hydroxylated monoclinic HfO2(-111), with 2.3 terminal OH and 2.3 bridging OH per nm², surface O atom (bonded to Hf, and to Si of the adsorbate; 0.1 Å above the adsorbate-free surface's top heavy atom) beside reacted SiMeCl3 (split into CH3Cl2Si (on Hf and O) and Cl (on Hf)), coverage 0.76 per nm²; HSE06 ΔSCF on r²SCAN+rVV10 geometries (remark: its lab check passed, but had no case like this; other products may be lower); EB(O 1s) (adsorbate-free surface E_vac = 0, calibrated to one experimental line) 535.93 eV; XPS chemical shift of O 1s from the substrate component 0.74 eV
bare InP(110), O atom (bonded to C, and to In of the surface; accepting an H bond from O) of intact adsorbed hexafluoroacetylacetone (enol), coverage 0.68 per nm²; HSE06 ΔSCF on r²SCAN+rVV10 geometries (remark: its lab check passed, but had no case like this); EB(O 1s) (adsorbate-free surface E_vac = 0, calibrated to one experimental line) 535.96 eV
bare β-Ga2O3(010), surface O atom (bonded to 2 Ga, and to Si of the adsorbate; level with the adsorbate-free surface's top heavy atom) beside reacted SiH4 (split into SiH3 (on O) and H (on Ga)), coverage 0.73 per nm²; r²SCAN ΔSCF on r²SCAN+rVV10 geometries (remark: its lab check passed, but had no case like this; the surface is metastable, as it has a lower form; other products may be lower); EB(O 1s) (adsorbate-free surface E_vac = 0, calibrated to one experimental line) 537.41 eV; XPS chemical shift of O 1s from the substrate component 1.07 eV; O 1s core-level shift excluding final-state screening, relative to the same line of the substrate 0.68 eV; screening component of the substrate-referenced oxygen 1s binding-energy shift 0.39 eV
InGaZnO4 (amorphous, 6.9 surface OH per nm²), surface O atom (bonded to Zn and Ga, and to Ti of the adsorbate; 0.5 Å below the adsorbate-free surface's top heavy atom) beside the adsorbed product of the step O-Ti(NMe2)3* + H2O → O-Ti(NMe2)2(OH)* + HNMe2 (earlier: Ti(NMe2)4 binds at O-H and loses NMe2 as HNMe2), adsorbed at a surface density of 0.86 × 10¹⁴ per cm²; HSE06 ΔSCF on r²SCAN+rVV10 geometries (remark: its lab check passed, but had no case like this; one small patch, and a learned potential made the glass; the surface is metastable, as it has a lower form; the product may have lower forms); EB(O 1s) (adsorbate-free surface E_vac = 0, calibrated to one experimental line) 534.61 eV; XPS chemical shift of O 1s from the substrate component 0.07 eV
fluorinated hexagonal (wurtzite) ZnO(10-10) with a surface F density of 11.9 nm⁻², surface O atom (bonded to H and 3 Zn; donating an H bond to O; 1.8 Å below the adsorbate-free surface's top heavy atom) beside reacted acetylacetone (enol) (split into C5H7O2 (on Zn) and H (on O)), adsorbed at a surface density of 0.75 × 10¹⁴ per cm²; HSE06 ΔSCF on r²SCAN+rVV10 geometries (remark: its lab check passed, but had no case like this; the surface is metastable, as it has a lower form; other products may be lower); EB(O 1s) (adsorbate-free surface E_vac = 0, calibrated to one experimental line) 538.56 eV; XPS chemical shift of O 1s from the substrate component 1.32 eV
clean Rh(111) surface, O atom (in CH2O; bonded to C, and to 2 Rh of the surface) of the adsorbed product of the step OMe* → H2C=O* + H* (earlier: OMe is adsorbed alone), adsorbed at a surface density of 1.01 × 10¹⁴ per cm²; r²SCAN ΔSCF on r²SCAN+rVV10 geometries (remark: the product may have lower forms); O 1s core-level binding energy relative to EF (calibrated against one experimental peak) 530.46 eV
chlorinated α-Al2O3(0001), with 5.1 terminal Cl and 5.1 bridging OH per nm², surface O atom (bonded to 3 Al, and to Al of the adsorbate; 2.6 Å below the adsorbate-free surface's top heavy atom; one of 2 alike) beside the adsorbed product of the step O-H* + AlMe2(OiPr) → O-AlMe(OiPr)* + CH4, coverage 0.73 per nm²; r²SCAN ΔSCF on r²SCAN+rVV10 geometries (remark: its lab check passed, but had no case like this; the product may have lower forms); EB(O 1s) (adsorbate-free surface E_vac = 0, calibrated to one experimental line) 538.75 eV; XPS chemical shift of O 1s from the substrate component 0.63 eV; O 1s core-level shift excluding final-state screening, relative to the same line of the substrate 0.67 eV; screening component of the substrate-referenced oxygen 1s binding-energy shift -0.04 eV
bare bixbyite In2O3(111), surface O atom (bonded to In, and to Cl of the adsorbate; 0.8 Å above the adsorbate-free surface's top heavy atom) beside reacted ClF3 (split into ClF2 (on In and O) and F (on In)), coverage 0.56 per nm²; PBEsol ΔSCF on r²SCAN+rVV10 geometries (remark: its lab check passed, but had no case like this; other products may be lower; less sure, as electrons probably drifted into a level that the hole pulls down); EB(O 1s) (adsorbate-free surface E_vac = 0, calibrated to one experimental line) 538.10 eV; XPS chemical shift of O 1s from the substrate component 2.99 eV
hydroxylated anatase TiO2(001) slab with 4.7 terminally bound OH per nm² of surface, O atom (bonded to C and Si, and to Ti of the surface; one of 2 alike) of intact adsorbed Si(nPr)(OMe)3, adsorbed at a surface density of 0.78 × 10¹⁴ per cm²; PBEsol ΔSCF on r²SCAN+rVV10 geometries (remark: its lab check passed, but had no case like this; the real surface's full reconstruction is left out); EB(O 1s) (adsorbate-free surface E_vac = 0, calibrated to one experimental line) 537.67 eV; XPS chemical shift of O 1s from the substrate component 1.98 eV
bare α-quartz SiO2(0001), closed by siloxane bridges, surface O atom (bonded to 2 Si, and to Al of the adsorbate; 0.1 Å above the adsorbate-free surface's top heavy atom) beside intact adsorbed AlMe2Cl, coverage 0.70 per nm²; HSE06 ΔSCF on r²SCAN+rVV10 geometries (remark: its lab check passed, but had no case like this); EB(O 1s) (adsorbate-free surface E_vac = 0, calibrated to one experimental line) 539.06 eV; XPS chemical shift of O 1s from the substrate component 0.76 eV
Ir(111)-(2×2)-O (θ = 1/4, fcc sites), surface O atom (bonded to 3 Ir, and to Mo of the adsorbate; 0.1 Å below the adsorbate-free surface's top heavy atom) beside intact adsorbed MoOCl4, adsorbed at a surface density of 0.98 × 10¹⁴ per cm²; PBEsol ΔSCF on r²SCAN+rVV10 geometries (remark: its lab check passed, but had no case like this; at best metastable, as a reacted form is lower); O 1s core-level binding energy relative to EF (calibrated against one experimental peak) 531.39 eV
clean W(110) surface, O atom (in ClOW; bonded to W, and to W of the surface) of reacted WOCl4 (split into ClOW (on W) and 3 × Cl (on W)), adsorbed at a surface density of 0.88 × 10¹⁴ per cm²; PBEsol ΔSCF on r²SCAN+rVV10 geometries (remark: its lab check passed, but had no case like this; other products may be lower); O 1s core-level binding energy relative to EF (calibrated against one experimental peak) 530.28 eV
hydroxylated bixbyite Y2O3(111) surface with 3.1 bridging OH groups per nm², O atom (in C2F3O2; bonded to C, and to Y of the surface) of the adsorbed product of the step OH* + CF3COOH → O2CCF3* + H2O, adsorbed at a surface density of 0.52 × 10¹⁴ per cm²; PBEsol ΔSCF on r²SCAN+rVV10 geometries (remark: its lab check passed, but had no case like this; the product may have lower forms; less sure, as electrons probably drifted into a level that the hole pulls down); EB(O 1s) (adsorbate-free surface E_vac = 0, calibrated to one experimental line) 536.44 eV; XPS chemical shift of O 1s from the substrate component 3.29 eV
hydroxyl-covered MgO(111) bearing 13.1 bridge-bonded OH per nm², surface O atom (bonded to 3 Mg, and to B of the adsorbate; 0.3 Å above the adsorbate-free surface's top heavy atom) beside intact adsorbed BCl3, adsorbed at a surface density of 1.09 × 10¹⁴ per cm²; HSE06 ΔSCF on r²SCAN+rVV10 geometries (remark: its lab check passed, but had no case like this; a bond of the surface opens); EB(O 1s) (adsorbate-free surface E_vac = 0, calibrated to one experimental line) 533.46 eV; XPS chemical shift of O 1s from the substrate component 1.37 eV
clean Cu(111) surface, O atom (in H3OSi; bonded to H and Si) of reacted SiH3(OH) (split into H3OSi (on Cu) and H (on Cu)), adsorbed at a surface density of 1.14 × 10¹⁴ per cm²; r²SCAN ΔSCF on r²SCAN+rVV10 geometries (remark: its lab check passed, but had no case like this; other products may be lower); O 1s core-level binding energy relative to EF (calibrated against one experimental peak) 531.42 eV
orthorhombic Hf0.5Zr0.5O2 film between (001)-oriented tungsten electrodes, O atom (bonded to 1 Hf at 1.98 Å and 1 Zr at 1.99 Å with an angle of 153°; 2.8 Å from the defect's centre; 4.2 Å into the orthorhombic Hf0.5Zr0.5O2 from the electrode's outer plane that the polarization points away from) at N on O's site (1.8 Å into the orthorhombic Hf0.5Zr0.5O2 from the electrode's outer plane that the polarization points away from) in a stack; LAK ΔSCF on r²SCAN geometries (remark: atoms' shifts narrowly missed their lab check; one small model of the interface; the oxide's binding energies are probably too high); Fermi-level-referenced O 1s binding energy (calibrated with one measured line) 530.15 eV